The reaction Si-O + H2O → Si-OH + H-O of one molecule with one Si-O bond in fluorinated silicate glass (SiOF) containing 7 at.% F (Si36F8O68 cell) (attack on Si bonded to 4 O, cleaving one typical 1.63 Å bond to O that bridges 2 Si at 130°) was studied in PBE0-D3(BJ) on r2SCAN+rVV10 geometries (remark: not checked against measurements; the glass is a bond-switching model), where its energy of the molecular precursor state relative to the gas-phase molecule plus the empty glass equals 0.37 eV.
The reaction Si-O + NH3 → Si-NH2 + H-O of one molecule with one Si-O bond in borophosphosilicate glass (Si28B6P4O75, B:P:Si = 3:2:14) (attack on Si bonded to 4 O, cleaving one typical 1.61 Å bond to O that bridges 2 Si at 139°) was studied in PBE0-D3(BJ) on r2SCAN+rVV10 geometries (remark: not checked against measurements; the glass is a bond-switching model), where its energy of the molecular precursor state relative to the gas-phase molecule plus the empty glass equals -0.44 eV.
Within rev-vdW-DF2 on r2SCAN+rVV10 geometries, the reaction Si-O + HBr → Si-Br + H-O of one molecule with one Si-O bond in Si22C22O33H66 model of organosilicate glass (SiCOH) with a methyl-to-silicon ratio of 1 (at one 1.64 Å bond picked for a low transition state, with the attacked Si bonded to O at 1.62, O at 1.64, O at 1.65 and C at 1.84 Å, and the leaving O to 2 Si at an angle of 127° to the bond) (remark: not checked against measurements; the glass is a bond-switching model) is found to have an energy of the molecular precursor state relative to the gas-phase molecule plus the empty glass of -0.50 eV.
Within r2SCAN on r2SCAN+rVV10 geometries, the reaction Si-H + H2S → Si-SH + H2 of one molecule with one Si-H bond in hydrogenated silicon nitride glass (SiN:H, H atomic fraction 20%) represented by Si44N62H26 (r(Si–H) = 1.48 Å, one bond selected for low E_product, attacked Si CN = 1 (H) + 3 (N), leaving H CN = 1 (Si)) (remark: not checked against measurements; the glass is a bond-switching model) is found to have an energy of the molecular precursor state relative to the gas-phase molecule plus the empty glass of -0.35 eV.
Within r2SCAN+rVV10, the reaction Si-H + HCl → Si-Cl + H2 of one molecule with one Si-H bond in hydrogenated amorphous silicon carbide (SiC:H) with 42% H (modelled as Si40C44H60) (at one 1.49 Å bond picked for a low transition state, with the attacked Si bonded to 1 H and 3 C, and the leaving H to 1 Si) (remark: not checked against measurements; the glass is a bond-switching model) is found to have an energy of the molecular precursor state relative to the gas-phase molecule plus the empty glass of -0.18 eV.
Within rev-vdW-DF2 on r2SCAN+rVV10 geometries, the reaction C=C + H2O → C(OH)-CH of one molecule with one C=C bond in a-C:H with 36 at.% H (modeled as C96H54) (at one 1.37 Å bond picked for a low product, with the attacked C bonded to 1 H and 2 C, and the double bond's other C to 3 C at angles of 108° and 127° to the bond) (remark: not checked against measurements; the glass is a bond-switching model) is found to have an energy of the molecular precursor state relative to the gas-phase molecule plus the empty glass of -0.36 eV.
Within rev-vdW-DF2 on r2SCAN+rVV10 geometries, the reaction Si-CH3 + H2 → Si-H + CH4 of one molecule with one Si-CH3 bond in organosilicate glass (SiCOH) with one methyl group to three Si (modelled as Si30C10O55H30) (at one 1.83 Å bond picked for a low transition state, with the attacked Si bonded to 3 O and 1 C, and the leaving C to 3 H and 1 Si at angles of 107°, 112° and 113° to the bond) (remark: not checked against measurements; the glass is a bond-switching model) is found to have an energy of the molecular precursor state relative to the gas-phase molecule plus the empty glass of -0.10 eV.
The reaction Si-CH3 + CH3OH → Si-OCH3 + CH4 of one molecule with one Si-CH3 bond in hydrogenated amorphous silicon carbonitride (SiCN:H) with 39% H (modelled as Si36N22C28H54) (at one 1.86 Å bond picked for a low transition state, with the attacked Si bonded to 2 N and 2 C, and the leaving C to 3 H and 1 Si at angles of 110°, 111° and 112° to the bond) was studied in r2SCAN+rVV10 (remark: not checked against measurements; the glass is a bond-switching model), where its energy of the molecular precursor state relative to the gas-phase molecule plus the empty glass equals -0.49 eV.
The reaction Si-N + HCl → Si-Cl + H-N of one molecule with one Si-N bond in amorphous SiOCN with 11% H (modelled as Si40O40N18C10H14) (at one 1.72 Å bond picked as typical, with the attacked Si bonded to 2 O and 2 N, and the leaving N to 3 Si at angles of 122° and 127° to the bond) was studied in r2SCAN on r2SCAN+rVV10 geometries (remark: not checked against measurements; the glass is a bond-switching model), where its energy of the molecular precursor state relative to the gas-phase molecule plus the empty glass equals 0.84 eV.
The reaction Si-H + H2 → Si-H + H2 of one molecule with one Si-H bond in H12Si108 model of a-Si:H with 10% H (at one 1.49 Å bond picked as typical, with the attacked Si bonded to 1 H and 3 Si, and the leaving H to 1 Si) was studied in r2SCAN on r2SCAN+rVV10 geometries (remark: not checked against measurements; a learned potential made the glass; some cells of the glass have a lower form), where its energy of the molecular precursor state relative to the gas-phase molecule plus the empty glass equals 0.32 eV.
Within r2SCAN+rVV10, the reaction Si-O + H2O → Si-OH + H-O of one molecule with one Si-O bond in Si4O5N2 (amorphous) (one bond chosen for a low TS, 1.64 Å long, coordination 3 O + 1 N at the attacked Si and 2 Si at the leaving O, angle at that O 94°) (remark: not checked against measurements; a learned potential made the glass) is found to have an energy of the molecular precursor state relative to the gas-phase molecule plus the empty glass of -0.58 eV.
The reaction Si-O + H2O → Si-OH + H-O of one molecule with one Si-O bond in Na2Si2O5 (amorphous) (for one 1.57 Å Si–O bond chosen for a low-energy transition state, attacked Si bonded to 4 O, leaving O bonded to 1 Si and 3 Na at 92°, 100° and 147° to that bond) was studied in r2SCAN+rVV10 (remark: not checked against measurements; a learned potential made the glass; other bonds change too; the search is unsure in glasses with a metal), where its energy of the molecular precursor state relative to the gas-phase molecule plus the empty glass equals -0.77 eV.
Within r2SCAN+rVV10, the reaction P-O + HF → P-F + H-O of one molecule with one P-O bond in phosphosilicate glass (PSG) with P:Si = 1:8 (Si32P4O74 model) (a single 1.59 Å bond, picked for its low product energy, between the attacked P (bound to 4 O) and the leaving O (bound to 2 P, bond angle 132°)) (remark: not checked against measurements; the glass is a bond-switching model) is found to have an energy of the molecular precursor state relative to the gas-phase molecule plus the empty glass of -0.76 eV.
The reaction Si-H + NH3 → Si-NH2 + H2 of one molecule with one Si-H bond in hydrogenated amorphous silicon carbonitride (a-SiCN:H, 21 at.% H, Si46N32C26H28 cell) (at one 1.49 Å bond picked for a low product, with the attacked Si bonded to 1 H, 2 N and 1 C, and the leaving H to 1 Si) was studied in r2SCAN+rVV10 (remark: not checked against measurements; the glass is a bond-switching model; this glass's gap and easiest reactions may be those of defects), where its energy of the molecular precursor state relative to the gas-phase molecule plus the empty glass equals -0.41 eV.
Within rev-vdW-DF2 on r2SCAN+rVV10 geometries, the reaction Si-N + H2 → Si-H + H-N of one molecule with one Si-N bond in non-crystalline SiBCN with 8 atom % H (represented by Si28B24N54C8H10) (for one 1.86 Å bond between the attacked Si (bound to 3 N, 1 C) and the leaving N (bound to 3 Si, at 107° and 119° to the bond), selected for a low-energy transition state) (remark: not checked against measurements; the glass is a bond-switching model; this glass's gap and easiest reactions may be those of defects) is found to have an energy of the molecular precursor state relative to the gas-phase molecule plus the empty glass of 0.03 eV.
The reaction Al-O + NH3 → Al-NH2 + H-O of one molecule with one Al-O bond in Al2O3 (amorphous) (one typical reaction site, bond length 1.91 Å, first shell of the attacked Al: 5 O, of the leaving O: 4 Al at 91°, 92° and 156° to the bond) was studied in r2SCAN+rVV10 (remark: not checked against measurements; a learned potential made the glass; other bonds change too; the search is unsure in glasses with a metal; the starting state may be no true minimum), where its energy of the molecular precursor state relative to the gas-phase molecule plus the empty glass equals 0.70 eV.
Within r2SCAN on r2SCAN+rVV10 geometries, the reaction Si-CH3 + H2 → Si-H + CH4 of one molecule with one Si-CH3 bond in organosilica glass (SiCOH) with Si:CH3 = 3:2 (model composition Si27C18O45H54) (for one representative 1.83 Å Si–C bond, attacked Si coordinated by 3 O and 1 C, leaving C by 3 H and 1 Si, at 109°, 111° and 112° to the breaking bond) (remark: not checked against measurements; the glass is a bond-switching model) is found to have an energy of the molecular precursor state relative to the gas-phase molecule plus the empty glass of 0.03 eV.
Within r2SCAN on r2SCAN+rVV10 geometries, the reaction Si-N + H2 → Si-H + H-N of one molecule with one Si-N bond in Si3N4 (amorphous) (single reaction site chosen for low ETS and low E_product, 1.66 Å bond, first shell of attacked Si: 4 N, of leaving N: 2 Si, θ(Si–N–Si) = 113°) (remark: not checked against measurements; a learned potential made the glass) is found to have an energy of the molecular precursor state relative to the gas-phase molecule plus the empty glass of 1.73 eV.
Within r2SCAN on r2SCAN+rVV10 geometries, the reaction B-N + NH3 → B-NH2 + H-N of one molecule with one B-N bond in amorphous sp²-bonded BN (at one 1.5 Å bond picked as typical, with the attacked B bonded to 3 N, and the leaving N to 3 B at angles of 114° and 115° to the bond) (remark: not checked against measurements; the glass is a bond-switching model; other bonds change too) is found to have an energy of the molecular precursor state relative to the gas-phase molecule plus the empty glass of 0.50 eV.
The reaction Mg-O + H2O → Mg-OH + H-O of one molecule with one Mg-O bond in MgAl2O4 (amorphous) (attack at Mg in 5-fold O coordination, breaking a typical 2.08 Å bond to O, which has 1 Al and 3 Mg nearest neighbors and bond angles of 89°, 109° and 128° with that bond) was studied in r2SCAN+rVV10 (remark: not checked against measurements; a learned potential made the glass; other bonds change too; the search is unsure in glasses with a metal), where its energy of the molecular precursor state relative to the gas-phase molecule plus the empty glass equals 0.36 eV.
The reaction Al-O + NH3 → Al-NH2 + H-O of one molecule with one Al-O bond in HfAl2O5 (amorphous) (bond selected as typical, Al–O distance 1.82 Å, first shell of 5 O for the attacked Al and 3 Al for the leaving O, Al–O–Al angles involving the bond 98°, 132°) was studied in rev-vdW-DF2 on r2SCAN+rVV10 geometries (remark: not checked against measurements; a learned potential made the glass; other bonds change too; the search is unsure in glasses with a metal), where its energy of the molecular precursor state relative to the gas-phase molecule plus the empty glass equals 1.64 eV.
Within r2SCAN+rVV10, the reaction Si-O + H2O → Si-OH + H-O of one molecule with one Si-O bond in amorphous SiOₓ with x = 1.75 (modelled as Si40O70) (at one 1.62 Å bond picked as typical, with the attacked Si bonded to 4 O, and the leaving O to 2 Si at an angle of 127° to the bond) (remark: not checked against measurements; the glass is a bond-switching model) is found to have an energy of the molecular precursor state relative to the gas-phase molecule plus the empty glass of -0.44 eV.
The reaction Ge-O + HF → Ge-F + H-O of one molecule with one Ge-O bond in GeO2 (amorphous) (single 1.76 Å bond picked for low TS energy, attacked Ge 4-fold coordinated by O, leaving O 2-fold coordinated by Ge, bond angle at that O 110°) was studied in rev-vdW-DF2 on r2SCAN+rVV10 geometries (remark: not checked against measurements; a learned potential made the glass; other bonds change too), where its energy of the molecular precursor state relative to the gas-phase molecule plus the empty glass equals -0.59 eV.
Within r2SCAN on r2SCAN+rVV10 geometries, the reaction Si-Si + NH3 → Si-NH2 + H-Si of one molecule with one Si-Si bond in amorphous Si44O66 (SiOₓ, x = 1.5) (one site selected for a low-lying transition state, d(Si–Si) = 2.42 Å, attacked Si with 2 O and 2 Si neighbors, leaving Si with 2 O and 2 Si, ∠ at the latter = 101°, 105° and 125° from this bond) (remark: not checked against measurements; the glass is a bond-switching model; other bonds change too) is found to have an energy of the molecular precursor state relative to the gas-phase molecule plus the empty glass of -0.02 eV.
The reaction La-O + NH3 → La-NH2 + H-O of one molecule with one La-O bond in amorphous LaAlO3 (at one 2.79 Å bond picked for a low transition state, with the attacked La bonded to 6 O, and the leaving O to 4 La at angles of 87°, 127° and 130° to the bond) was studied in r2SCAN on r2SCAN+rVV10 geometries (remark: not checked against measurements; a learned potential made the glass; other bonds change too; the search is unsure in glasses with a metal), where its energy of the molecular precursor state relative to the gas-phase molecule plus the empty glass equals -0.61 eV.
The reaction Ti-O + H2 → Ti-H + H-O of one molecule with one Ti-O bond in TiO2 (amorphous) (one bond chosen for a low-lying TS, d(Ti–O) = 1.87 Å, ∠Ti–O–Ti = 101° and 124° from this bond, 5 O on the attacked Ti, 3 Ti on the leaving O) was studied in PBE0-D3(BJ) on r2SCAN+rVV10 geometries (remark: not checked against measurements; a learned potential made the glass; other bonds change too; the search is unsure in glasses with a metal), where its energy of the molecular precursor state relative to the gas-phase molecule plus the empty glass equals 0.62 eV.
Within PBE0-D3(BJ) on r2SCAN+rVV10 geometries, the reaction Si-C + NH3 → Si-NH2 + H-C of one molecule with one Si-C bond in amorphous organosilica (SiCOH) with a quarter of its siloxane linkages replaced by Si-CH2-Si (represented by Si32C16O48H32) (for one representative 1.85 Å Si–C bond, attacked Si coordinated by 2 O and 2 C, leaving C by 2 H and 2 Si, at 110°, 110° and 111° to the breaking bond) (remark: not checked against measurements; the glass is a bond-switching model) is found to have an energy of the molecular precursor state relative to the gas-phase molecule plus the empty glass of -0.50 eV.
The reaction Si-O + H2O → Si-OH + H-O of one molecule with one Si-O bond in a-SiO2 (normal density, bond-switching model) (a single 1.64 Å bond, picked for its low product energy, between the attacked Si (bound to 4 O) and the leaving O (bound to 2 Si, bond angle 143°)) was studied in r2SCAN on r2SCAN+rVV10 geometries (remark: not checked against measurements; the glass is a bond-switching model), where its energy of the molecular precursor state relative to the gas-phase molecule plus the empty glass equals -0.14 eV.
Within r2SCAN+rVV10, the reaction B-O + H2O → B-OH + H-O of one molecule with one B-O bond in Si30B8O72 model of borosilicate glass with four B for every 15 Si (at a representative 1.36 Å B–O bond, attacked B coordinated by 3 O, leaving O by 1 B and 1 Si, B–O–Si angle 150°) (remark: not checked against measurements; the glass is a bond-switching model) is found to have an energy of the molecular precursor state relative to the gas-phase molecule plus the empty glass of -0.56 eV.
Within rev-vdW-DF2 on r2SCAN+rVV10 geometries, the reaction Mg-O + H2O → Mg-OH + H-O of one molecule with one Mg-O bond in CaMgSi2O6 (amorphous) (at one 1.91 Å bond picked as typical, with the attacked Mg bonded to 4 O, and the leaving O to 1 Si, 1 Mg and 1 Ca at angles of 98° and 142° to the bond) (remark: not checked against measurements; a learned potential made the glass; other bonds change too; the search is unsure in glasses with a metal) is found to have an energy of the molecular precursor state relative to the gas-phase molecule plus the empty glass of 0.28 eV.
The reaction In-O + H2O → In-OH + H-O of one molecule with one In-O bond in amorphous InGaZnO4 (at one 2.12 Å bond picked for a low transition state, with the attacked In bonded to 6 O, and the leaving O to 1 Zn and 2 In at angles of 116° and 138° to the bond) was studied in r2SCAN+rVV10 (remark: not checked against measurements; a learned potential made the glass; other bonds change too; the search is unsure in glasses with a metal), where its energy of the molecular precursor state relative to the gas-phase molecule plus the empty glass equals -0.32 eV.
Within r2SCAN on r2SCAN+rVV10 geometries, the reaction Si-O + HF → Si-F + H-O of one molecule with one Si-O bond in amorphous SiO2 (OH/Si = 1/6, modeled as Si36O75H6) (a single 1.62 Å bond, picked for its low product energy, between the attacked Si (bound to 4 O) and the leaving O (bound to 2 Si, bond angle 138°)) (remark: not checked against measurements; the glass is a bond-switching model) is found to have an energy of the molecular precursor state relative to the gas-phase molecule plus the empty glass of -0.42 eV.